DFT results

SrBa4Te5 in R-3m, neutral Sr on the Ba site (site 2 of 2), supercell of 30 atoms
functional: DFT (r2SCAN)
average outward displacement of the defect's nearest neighbors: -0.082 Å
displacement d_max of the most displaced host atom: 0.085 Å

Rh3W in P63/mmc
functional: GAM
remark: doubtful: it includes the strain energy of another functional's geometry
enthalpy of formation: -0.21 eV/atom

rhombohedral NaN3(10-10) surface, 8.4 Å thick
functional: hybrid DFT (HSE06)
mean nearest-neighbor separation: 1.456 Å
height difference between the highest and lowest nuclei in the film: 7.292 Å
minimum interatomic distance: 1.145 Å

SnHgK2Te4 in I-42m
functional: hybrid DFT (HSE06)
calculated band-gap energy: 1.27 eV

Rb2SeF4Br2 in I4/mmm, neutral Br vacancy, 36-atom cell
functional: DFT (r2SCAN)
average outward displacement of the defect's nearest neighbors: -0.169 Å
displacement d_max of the most displaced host atom: 0.169 Å

CaBa5(10-10) surface in P-62m, 19.1 Å thick
functional: DFT (r2SCAN)
remark: doubtful: the cells may differ in a second way, such as a distortion that only some of them made, so their differences needn't come from the stated change
specific surface energy: 0.36 J/m^2

delta-AlLiO2(110) surface, 6.9 Å thick
functional: SCAN+rVV10
IP: 5.84 eV

ZrCu2S3, neutral Cu on the S site (next to 3 Cu and 1 Zr) in a sheet, supercell of 36 atoms
functional: hybrid DFT (HSE06)
calculated maximum bandgap in the neighbourhood of the Fermi energy: 1.393 eV
calculated electronic gap between occupied and empty levels: 0.470 eV
total spin moment per cell: 1 Bohr magnetons
largest atomic spin magnetic moment: 0.192 Bohr magnetons

TiPt7 in I4/mmm, (100) surface, 3.9 Å film
functional: SG4
remark: doubtful: it includes the strain energy of another functional's geometry
specific surface energy: 2.47 J/m^2

KCs5S6 in Amm2
functional: DFT-PBEsol
volume per atom: 36.8 A^3/atom

W2B in I4/mcm, (101) surface, 5.4 Å film
functional: SevenNet-0 (machine-learned potential)
specific surface energy: 3.50 J/m^2

W2S3Te in P2/m, nanosheet, number of layers: 2
functional: HSE06+D3
mean nearest-neighbor separation: 2.440 Å
vertical height h between the lowest and highest atoms: 10.07 Å
average interlayer distance d: 6.829 Å

Ba2SrGe6 in Immm
functional: DFT (r2SCAN)
cell parameter a: 4.768 Å
b-axis length: 7.060 Å
c-axis lattice parameter: 16.37 Å
D_calc: 4.810 g/cc
mean nearest-neighbor separation: 2.734 Å
minimum interatomic distance: 2.422 Å

Pb2SeTe in Pm, Sb-on-Te substitution (site 3 of 3), 1 out of 6
functional: PET-MAD-S 1.6 (machine-learned potential)
ΔE_sub: 0.98 eV

La2BaO4 in Fd-3m, Rb-on-Ba substitution, 1 out of 4
functional: DFT-PBEsol
remark: doubtful: the moment doesn't fit the electron count, so bands are partly filled on this k-mesh
total spin moment per cell: 0.663 Bohr magnetons
largest atomic spin magnetic moment: 0.077 Bohr magnetons

LaMg8Ca3 in R3m
functional: optB88-vdW
density of states N(E) averaged over approximately EF ± 0.4 eV: 0.713 states/eV per atom

PtFe3N in Pm-3m
functional: DFT-PBEsol
magnetization M: 1.58 μ_B/atom
observed: saturation moment per atom 1.58 μB (fcc)

fergusonite NbYO4, Rh-on-Nb substitution, 1 out of 4
functional: DFT-PBEsol
ΔE_sub: 8.90 eV

Sn2InNi8(001) surface in Immm, 10.9 Å thick
functional: HISS
density of states N(E) averaged over approximately EF ± 0.2 eV: 0.514 states/eV per atom

Ga5PAs3Sb(010) surface in Cm, 8.1 Å thick
functional: PET-OMAD-S+D3(BJ) (machine-learned potential)
specific surface energy: 0.91 J/m^2

BaAg2SiSe2Te2 in Fmm2, Cl substituting for Se, 1 in 8
functional: DFT (LDA)
calculated electronic gap between occupied and empty levels: 0.000 eV

W2HfC2 in R-3m, neutral W interstitial, supercell of 35 atoms
functional: optB88-vdW
density of states N(E) averaged over approximately EF ± 0.4 eV: 0.434 states/eV per atom

In2TeS4 in I4/m, neutral vacancy on the Te sublattice, vs. pure elements, 28 atoms/cell
functional: vdW-DF2
remark: doubtful: it includes the strain energy of another functional's geometry
formation enthalpy: 1.45 eV

Ir3Si(101) surface in I4/mcm, 4.4 Å thick
functional: DFT-PBEsol
specific surface energy: 2.57 J/m^2